InS (P-6m2); r2SCAN and r2SCAN+rVV10; ordinary refractive index 2.541; nc 2.415